{"formula": "Cu2CdGeSSe3", "sg": "Cm", "case": "at 1 GPa", "xc": "LAK", "calculated band gap E_g [eV]": 0.64}